DD-PBE0 on HSE06 geometries run on diamond cubic silicon [Fd-3m], complex of a substitutional S atom and a Si vacancy, charge -1, spin 1/2, about Cs symmetry, nucleus: Si with 4 Si at 2.36 to 2.40 Å, 4.14 Å from the atom with the most spin, mean of 2 alike (remark: sensitive to the k-mesh; rough, as it's sensitive to the k-mesh; the isotropic part lacks core polarization) finished: Fermi-contact hyperfine coupling a for silicon-29 = -26.6 MHz, anisotropic HF interaction constant b for ²⁹Si (defined by A∥ = a + 2b) = -3.64 MHz
ωB97X-D3(BJ) run on reactant complex of the gas-phase reaction Al(CH3CH(CH3)O)(CH3)2 + SiH(NH2)3 → AlH(CH3)2 + Si(NH2)3(OCH(CH3)2), singlet; second reactant: a molecular model of a hydride on nitride; surface modeled: silicon nitride finished: Al-O internuclear distance for the bond broken in going from reactants to products = 1.76 Å, Al–O Mayer BO (bond cleaved in the reaction) = 0.89, Si-H internuclear distance for the bond broken in going from reactants to products = 1.48 Å, Si–H Mayer BO (bond cleaved in the reaction) = 0.97, Al-H internuclear distance for the bond formed in going from reactants to products = 3.27 Å, Mayer bond index of the Al-H bond that the reaction creates = 0.00
r2SCAN+rVV10 run on amorphous SiO2 surface with an OH density of 4.1 nm⁻², reaction O-H* + O-Zr(NMe2)3* → (O)2Zr(NMe2)2* + HNMe2 (later ligand exchange; following O-H* + Zr(NMe2)4 → O-Zr(NMe2)3* + HNMe2; the grafted Zr is bonded to one O of the surface), surface supercell of 1.45 nm² (remark: may be largely strain; one patch of a glass that a learned potential made; other bonds change too) finished: ΔE_ZPE of the reaction, with the products at infinite separation = 0.03 eV
r²SCAN run on H interstitial in amorphous In-Zn-O (In:Zn = 1:5), charge -1, with H bonded to Zn at 1.63 Å, In at 1.88 Å, Zn at 2.18 Å, and 2.56 Å from the nearest O (remark: a learned potential made the glass; this method's wavenumbers just missed their lab check) finished: maximum harmonic vibrational wavenumber of H = 1748 1/cm, net Bader charge of H = -0.45 e
LC-ωPBE-D3(BJ)/SMD//B3LYP-D4 run on reaction of HF with Si(OSiH3)2(OH)–OH (model compound for SiO2) that cleaves the Si–O linkage in aqueous solution, associative attack at 1 molar etchant, with 3 more water molecules included explicitly (remark: this method missed its lab check) finished: ΔG‡(25 °C, largest rise from reactants or any earlier minimum) = 57.1 kJ mol⁻¹, log10 k (Eyring, per bond, k in s⁻¹, 25 °C, 1 M etchant) = 2.8
r2SCAN on r2SCAN+rVV10 geometries run on m-HfO2 (011) slab in vacuum (P21/c, 8 cation layers), peroxide-type oxygen adsorption on both sides, 3 O per side per 37 Å² cell (remark: not checked against measurements) finished: specific surface energy (mean of both faces, relative to the crystal and free O2 at 0 K) = 2.5 J m-2, total energy referenced to the bulk monoclinic (P21/c) crystal and isolated O2 molecules at T = 0 K = 738.2 meV per cation, adsorption energy per O atom as peroxide, relative to the bare film and O2 (negative if favorable) = 0.610 eV, unsigned vacuum potential jump ΔV_vac between opposite faces = 1.25 eV
rev-vdW-DF2//r2SCAN+rVV10 run on fluorine-terminated m-ZrO2(-111) with a F surface density of 18.0 nm⁻², reaction Zr* + 4 F* + 3 Zn(C2H5)2(g) → Zr vacancy + ZrF(C2H5)3(g) + 3 ZnF(C2H5)(g) at a top Zr atom (originally bonded to already come out onto the surface, 6.4 Å from its site, and has 6 F), rebuilt surface geometry, in-plane cell area 1.33 nm² (remark: r2SCAN+rVV10 missed its lab check on which materials etch; the surface has many rebuilt forms, and lower ones may exist; the surface is metastable, as it has a lower form) finished: overall reaction energy per removed atom = 5.67 eV
r²SCAN run on HgTaS2 [R-3m], geometry optimized at the r²SCAN level (remark: without dispersion, so weakly bound layers or chains may lie too far apart; the lattice has imaginary phonons at 295 K in one or more functionals) finished: Fermi velocity averaged over the Fermi surface = 5.89 ×10⁵ m/s
DLPNO-CCSD(T)/CBS//B3LYP-D4 plus ωB97M-V/SMD solvation run on aq. reaction producing GaBrCl2(H2O) + SbH3 from HBr + GaCl2(SbH2)(H2O), 1 M undissociated species in pure water, implicit solvent only (remark: checked against only a few measurements) finished: Gibbs free energy change for the reaction at 25 °C = -51.7 kJ mol⁻¹
scalar-relativistic LDA run on isolated system of one neutral calcium atom and one neutral cesium atom, most stable electronic state found, E = 0 for the dissociated atoms (remark: not checked against measurements) finished: interatomic potential at 3.25 Å = 0.315 eV, interatomic potential at 3.5 Å = 0.092 eV, interatomic potential at 3.75 Å = -0.120 eV, interatomic potential at 4 Å = -0.234 eV
PBE0-D3(BJ) run on the gas-phase reaction Hf(NMe2)3(OEt) → HfH(NMe2)3 + MeCHO finished: imaginary frequency of the transition state (absolute value) = 177 1/cm, breaking C-H bond length in the transition state = 2.495 Å, breaking Hf-O bond length in the transition state = 2.491 Å, transition-state Hf-H bond length (bond being formed) = 1.908 Å
r2SCAN+rVV10 run on dimerized Ge(100) (2×1) fully covered by OH/H pairs, one per dimer, with the OH groups in line along one side of the row, Hf atom (in C6H18HfN3; bonded to 3 N, and to O of the surface) of the adsorbed product of the step O-H* + Hf(NMe2)4 → O-Hf(NMe2)3* + HNMe2, adsorbed at an areal density of 0.78/nm² (remark: the product may have lower forms) finished: shortest Hf-N bond distance = 2.02 Å, d_max(Hf–N) = 2.07 Å, adsorbate–substrate bond distance d(Hf–O) = 1.93 Å, z − z(top heavy atom of the adsorbate-free surface) = 1.7 Å
HSE run on monoclinic gallium oxide, interstitial O, charge +1, spin 1/2, about C1 symmetry, nucleus: O with 1 O at 1.31 Å and 1 Ga at 2.00 Å, part of the defect and with the most spin finished: local p-channel spin population (PAW-sphere projection) = 0.434 electrons
DFT-LDA run on Hf0.5Zr0.5O2 in the tetragonal P42/nmc structure with Y replacing 6.25% of the cations, charge-balanced by vacancies on 1.56% of the O sites, in-plane lattice fixed to the polar phase's (001) plane at +3% biaxial strain, most stable orientation of this phase, one Hf15Zr15Y2O63 special quasirandom structure (remark: the same calculation in r2SCAN+rVV10 missed its lab check; the tetragonal cell is distorted, and is tetragonal only on average) finished: total energy relative to the ferroelectric orthorhombic (Pca2_1) film = 6.0 meV per formula unit
LAK on r2SCAN geometries run on amorphous multicomponent oxide with In, Ga and Zn cations in a mole ratio of 1:1:4, Zn atom (bonded to 4 O at 1.93 to 2.00 Å), defect-free quenched configuration #1 (remark: such values missed their lab check; a learned potential made the glass) finished: C_Q(⁶⁷Zn) = 14.5 MHz
DFT-LDA run on wurtzite GaN containing 8.33 at.% yttrium relative to total cations, (0001)-oriented film at -1% epitaxial strain, biaxial, one Ga44Y4N48 special quasirandom structure, uniform switching through the hexagonal layered (h-BN-type) phase (remark: not checked against measurements) finished: ferroelectric switching barrier = 554.6 meV per formula unit, energy offset of the reversed-polarization state from the starting state, without dopant migration = 0.3 meV per formula unit
RPBE//r2SCAN+rVV10 run on β2 phase of the otherwise clean GaAs(001)-(2×4) surface, reaction Ga(CH3)2* → GaCH3* + CH3* (decomposition of an adsorbed fragment; the group's CH3 moves to a surface Ga atom that is two bonds from its site, and its Ga atom bonds to a surface As atom that is bonded to its site) at a threefold atom at the trench's edge and the dimer atom that it bears (Ga-CH3 and As-Ga(CH3)2), surface supercell of 2.55 nm² (remark: not checked against measurements; the surface rearranged as it relaxed) finished: net energy change on reaction, ΔE = 0.33 eV, reaction energy into the product at the optimal site identified = -0.09 eV
ωB97X-D3(BJ) run on transition state of the gas-phase oxygen transfer Ru(PhEt) + N2O → RuO(PhEt) + N2, triplet path, step 1 of 2; PhEt: ethylbenzene finished: absolute frequency of the imaginary mode = 67 1/cm, Ru–N distance for the extra bond between the two reactants = 2.05 Å, MBO(Ru–N) for the additional bond between reactants 1 and 2 = 0.56, overall charge on the first reactant's atoms by Hirshfeld (stockholder) partitioning = 0.45 e, sum of atomic spin populations over the first reactant = 1.11
r2SCAN+rVV10 run on vitreous ZrO2, reaction Zr-O + HCl → Zr-Cl + H-O of one molecule with one Zr-O bond, site-averaged over 3 representative bonds (remark: this method missed its lab check on reaction energies; a learned potential made the glass; the search is unsure in glasses with a metal; many such bonds gave no path; at some sites the attacked bond doesn't fully break; at some sites it includes a lasting rearrangement of the glass) finished: ΔE_rxn (vs. free molecule + empty glass, negative = favourable) = 1.04 eV
HSE run on magnesium oxide [Fm-3m], Hf replacing Mg, defect charge of +2 finished: Hf–O distance to the 6 nearest O neighbors = 2.06 Å, spring constant along the Hf–O axis for each of the 6 nearest O atoms = 7.0 eV/Å²
optB88-vdW//rev-vdW-DF2 run on NiSi(010) surface step SiFI(ad) → SiF(ad) + I(ad) (Ni/Si-terminated, cell edges b < a < c) (remark: not checked against measurements) finished: reaction energy relative to isolated adsorbed species, without coadsorbate interactions = -0.29 eV
GGA-PBEsol run on Cu vacancy on Al-terminated C2/m CuAl(11-1), top atoms rearranged to the lowest-energy geometry found in the as-cut cell, unit cell with β = 125° (remark: the same calculation in r2SCAN missed its lab check on pure metals' adatoms; its lowest form is Al vacancy plus Al on Cu's site; a lower path may exist; this form of the face wouldn't be stable in equilibrium) finished: E_m∥, migration barrier in the [1-10] direction = 1.33 eV, transition-state energy relative to the unreconstructed defect for migration along [1-10] = 0.79 eV, hopping barrier across [1-10] = 1.95 eV, transition-state energy relative to the unreconstructed defect for migration perpendicular to [1-10] = 1.41 eV
LDA + Kubo-Greenwood on PBEsol geometries run on platinum silicide [Pnma], anti-site disordering, chemical long-range order 0.90 on a scale from 0 for random to 1 for ordered, stationary atoms, mean over directions (remark: not checked against measurements; the perfect host distorts too; part may come from the host's own distortion) finished: ρ_0 = 121 μΩ-cm
DLPNO-CCSD(T)/CBS//B3LYP-D4 plus ωB97M-V/SMD solvation run on aqueous-phase F⁻ attack that cleaves the Si–N bond of the SiN_x model cluster Si(NH2)F2-N(SiH3)2, 3 additional explicit water molecules, 1 M etchant, associative pathway, not the lowest path found (remark: this method missed its lab check; ωB97M-V's Si-N barriers are far below those from measured etch rates) finished: ΔG‡(25 °C, largest rise from reactants or any earlier minimum) = 76.4 kJ mol⁻¹